Computed values

r²SCAN predicts that thallium copper chromium sulfide (Tl<sub>2</sub>CuCrS<sub>4</sub>) (Fddd, No. 70) has a DOS at the Fermi level (SOC included) of 0.27 per eV per atom.